Calculated properties

Crystal & Space group & lab value & Method & Elastic shear modulus [GPa] & Young's modulus E [GPa] \\
\hline
Ba3Pt2Sb3 & Cmcm & - & r2SCAN & 24 & 62 \\
V25O32 & P1 & - & r2SCAN+U & 88 & 227 \\
HgInPSe & R3m & - & r2SCAN+rVV10 & 23 & 61 \\
Cr2VTe4 & C2/m & - & r2SCAN & 32 & 80 \\
MnCo3 & Fm-3m & - & r2SCAN & 103 & 260 \\
Hf3ZrO & R-3 & - & r2SCAN & 79 & 200 \\
Lu17Al6MoO36 & P1 & - & r2SCAN & 79 & 207 \\
Y2AuGe & Amm2 & - & r2SCAN & 49 & 125 \\
KInTe2 & I4/mcm & - & r2SCAN+rVV10 & 13.7 & 34 \\
Ba2CeO4 & Pbam & - & r2SCAN & 38 & 100 \\
FePS & P21/c & - & r2SCAN & 150 & 349 \\
Ni6CuAl & P4/mmm & - & r2SCAN & 89 & 233 \\
LiTaTeO6 & R3 & - & r2SCAN+rVV10 & 110 & 256 \\
Na2Ca3Cl8 & R-3m & - & r2SCAN & 7 & 19 \\
La4PbSb2 & I-42d & - & r2SCAN+rVV10 & 28 & 70 \\
Ni3RhAl4 & P4/mmm & - & r2SCAN & 98 & 250 \\
TaSn2 & P6222 & - & r2SCAN & 75 & 188 \\
La3InTe6 & P21212 & - & r2SCAN & 23 & 59 \\
Ba2Zr3RuF20 & P1 & - & r2SCAN & 18 & 47 \\
NaAgIn2Se4 & I-4 & - & r2SCAN & 10 & 28 \\
Ba4Co3O10 & Cmce & - & r2SCAN & 46 & 121 \\
3R-MoS2 & R3m & MoS2 (phase not stated): Young's modulus 270 GPa (single and few-layer) & r2SCAN+rVV10 & 39 & 96 \\
TiMoGe & Pnma & - & r2SCAN & 97 & 247 \\
Ga4Sb2O9 & Pbam & - & r2SCAN & 59 & 150 \\
CeTeO5 & C2/c & - & r2SCAN & 75 & 195 \\
TmAgTe2 & P3m1 & - & r2SCAN+rVV10 & 13 & 36 \\
alpha-PbO2-type germanium dioxide & - & GeO2 (amorphous, vitreous): shear modulus 18.1 GPa (298 K), Young's modulus 43.3 GPa (298 K) & r2SCAN & 148 & 375 \\
Hf4InN2 & Cmcm & - & r2SCAN & 95 & 242 \\
WRu3In2 & Cmmm & - & r2SCAN & 94 & 246 \\
Ti4SiC2 & Cmcm & - & r2SCAN+rVV10 & 125 & 308 \\
Nb2Co12P7 & P-6 & - & r2SCAN & 111 & 288 \\
Ni3O4 & Cmmm & - & r2SCAN+U+rVV10 & 90 & 230 \\